According to r2SCAN+rVV10, RuO4 (ruthenium tetraoxide) in C2/c (under 4 GPa) has a hole effective mass m_h* harmonically averaged over directions of 1.674 m_0.
At the DFT-r2SCAN level, Ta2NbVO10 in Pm ((100) biaxial strain, ε_∥ = +2%, ε_⊥ = 0) (remark: doubtful) shows a hole effective mass m_h* harmonically averaged over directions of 2.731 m_0.
According to DFT-PBEsol, Sr2HfTiO6 in P4/mbm (remark: doubtful) has a hole effective mass m_h* harmonically averaged over directions of 1.737 m_0.
According to DFT-r2SCAN, Ga2Al3Sb4As in Imm2 has a hole effective mass m_h* harmonically averaged over directions of 0.154 m_0.
According to DFT-PBEsol, LuAgS2 in I41/amd ((100) in-plane biaxial strain of +0.8%) has a hole effective mass m_h* harmonically averaged over directions of 0.471 m_0, an energy relative to the unstrained structure of 0.949 meV/atom and an average in-plane stress (tensile positive) of 0.884 GPa.
According to DFT-r2SCAN, Ga3AlSb4 in R3m has a hole effective mass m_h* harmonically averaged over directions of 0.089 m_0.
According to DFT (LDA), Pb3HgS2Se2 in Cm has a hole effective mass m_h* harmonically averaged over directions of 0.465 m_0.
According to DFT-PBE, MgZnSiSe4 in C2/m (remark: doubtful: the gap is so narrow that the bands may be inverted) has a hole effective mass m_h* harmonically averaged over directions of 0.577 m_0.
At the DFT-PBEsol level, Mg4ZrSnO8 in P2/m (+4.5% biaxial strain in the (001) plane, other dimensions held) (remark: doubtful) shows a hole effective mass m_h* harmonically averaged over directions of 2.276 m_0.
At the BLYP level, AlInO3 in R32 (remark: doubtful) shows a hole effective mass m_h* harmonically averaged over directions of 1.808 m_0.
According to DFT-r2SCAN, CSiO4 in P21 (remark: doubtful) has a hole effective mass m_h* harmonically averaged over directions of 2.671 m_0.
According to GLLB-SC, CaMg3H8 in Immm (at 1.5 GPa) has a hole effective mass m_h* harmonically averaged over directions of 1.093 m_0.
At the DFT-PBEsol level, GaAl4As5 in R3m shows a hole effective mass m_h* harmonically averaged over directions of 0.195 m_0, a Hill-averaged shear modulus G_H of 40.21 GPa, an E_VRH of 101.6 GPa, an isotropic Poisson ratio (VRH) of 0.264 and a calculated Vickers hardness (empirical relation) of 6.071 GPa.
At the DFT-PBEsol level, CdZn4SSe4 in Imm2 (shear strain of +3.6% between the [001] and [100] directions) shows a hole effective mass m_h* harmonically averaged over directions of 0.234 m_0, an energy relative to the unstrained structure of 3.322 meV/atom and a shearing stress of 1.299 GPa.
According to DFT-r2SCAN, elpasolite cesium lithium lanthanum chloride (shear strain of +0.75% between the [001] and [110] directions) (remark: doubtful) has a hole effective mass m_h* harmonically averaged over directions of 1.874 m_0.
According to DFT-PBE, SrPbTi2O6 in I4mm (remark: doubtful) has a hole effective mass m_h* harmonically averaged over directions of 0.937 m_0.
According to DFT-r2SCAN, ScPO4 in I-4 (+2.4% biaxial strain in the (001) plane, other dimensions held) (remark: doubtful) has a hole effective mass m_h* harmonically averaged over directions of 2.101 m_0.
At the DFT-r2SCAN level, Mg2TiO4 in P4122 (-3% biaxial strain in the (001) plane) shows a hole effective mass m_h* harmonically averaged over directions of 1.855 m_0.
According to DFT-PBE, ZrGeO4 (zirconium orthogermanate) in Pmn21 ((100) biaxial strain, ε_∥ = +3%, ε_⊥ = 0) has a hole effective mass m_h* harmonically averaged over directions of 2.046 m_0, an energy relative to the unstrained structure of 23.52 meV/atom and an average in-plane stress (tensile positive) of 10.30 GPa.
At the DFT-PBE level, HfSiC2 in P63mc shows a hole effective mass m_h* harmonically averaged over directions of 0.440 m_0.
According to DFT-PBEsol, Ga3AlSbPAs2 in Pm (remark: doubtful) has a hole effective mass m_h* harmonically averaged over directions of 0.291 m_0.
According to DFT-PBEsol, Ga3AlP4 in R3m has a hole effective mass m_h* harmonically averaged over directions of 0.234 m_0.
According to DFT-PBE, beta-Ge3N4 in P63/m (+1% uniaxial strain along [0001]) (remark: doubtful) has a hole effective mass m_h* harmonically averaged over directions of 1.782 m_0.
At the DFT-PBEsol level, GeTiO3 in R-3 (-3% biaxial strain in the (0001) plane, other dimensions held) shows a hole effective mass m_h* harmonically averaged over directions of 0.535 m_0.
At the DFT-r2SCAN level, InAlN2 in Pna21 (+2% [010] uniaxial strain) shows a hole effective mass m_h* harmonically averaged over directions of 0.551 m_0, an energy relative to the unstrained structure of 3.451 meV/atom and an applied uniaxial stress (σ > 0 for tension) of 4.470 GPa.
According to DFT-PBE, Sc2In2AlN5 in R3m has a hole effective mass m_h* harmonically averaged over directions of 0.564 m_0.
According to PBE+D3(BJ), K2GeBr6 in P4/mnc (remark: doubtful) has a hole effective mass m_h* harmonically averaged over directions of 1.193 m_0.
At the DFT (LDA) level, NaLiY2Te4 in Cm shows a hole effective mass m_h* harmonically averaged over directions of 0.286 m_0.
According to DFT (LDA), Sc2GaAlO6 in Cm (remark: doubtful) has a hole effective mass m_h* harmonically averaged over directions of 1.768 m_0.
According to PBEsol+D3(BJ), InGa5P3As3 in Cm ((001) in-plane biaxial strain of -2.25%) has a hole effective mass m_h* harmonically averaged over directions of 0.174 m_0.
According to DFT-PBE, ScAlO3 (scandium orthoaluminate) in R32 (+1.2% [0001] uniaxial strain) (remark: doubtful) has a hole effective mass m_h* harmonically averaged over directions of 1.802 m_0.
According to DFT-r2SCAN, Zr3TiO8 in Pmmm has a hole effective mass m_h* harmonically averaged over directions of 0.670 m_0.